First-principles data

| Formula | Case | Theory | Remark | E_elec(products) − E_elec(reactants) [eV] | Free energy change of the reaction at 200 °C, 1 bar of each gas [eV] | Free energy change of the reaction at 300 °C, 1 bar of each gas [eV] | Free energy change of the reaction at 400 °C, 1 bar of each gas [eV] |
|---|---|---|---|---|---|---|---|
| reaction of MoF₅(g) with 5 SiH(CH₃)₃(g) to give Mo(s), 5 SiF(CH₃)₃(g) and 5/2 H₂(g) | - | r2SCAN+rVV10//rev-vdW-DF2 | this method missed its lab check, putting depositions too far uphill | -6.50 | -7.12 | -7.24 | -7.36 |
| reaction Ru(CH2CHCHCH2)(PhEt)(g) → Ru(s) + PhEt(g) + CH2CHCHCH2(g) | PhEt: ethylbenzene | RPBE//rev-vdW-DF2 | this method missed its lab check, putting depositions too far uphill | -1.07 | -2.04 | -2.23 | -2.42 |
| reaction Rh(cod)Cp(g) + 13 HCOOH(g) → Rh(s) + 26 CO(g) + 43/2 H2(g) | cod: 1,5-cyclooctadiene | rev-vdW-DF2 | this method missed its lab check, putting depositions too far uphill | 32.03 | 4.02 | -0.65 | -5.36 |
| the reaction IrH(PF3)4(g) + 1/4 HCHO(g) → Ir(s) + 4 PF3(g) + 1/4 CH4(g) + 1/4 H2O(g) | - | r2SCAN+rVV10//rev-vdW-DF2 | this method missed its lab check, putting depositions too far uphill | 2.39 | -0.26 | -0.77 | -1.27 |